Simulation summary

At the r²SCAN level, Al₄Pt₃IrLa₂ (P4̄m2) shows a Pt 5d PDOS per atom integrated over occupied states of 9.0, a barycentre of the filled part of the Pt 5d band referenced to the Fermi energy of -3.92 eV, an Al 3p PDOS per atom integrated over occupied states of 2.1 and a barycentre of the filled part of the Al 3p band referenced to the Fermi energy of -3.34 eV.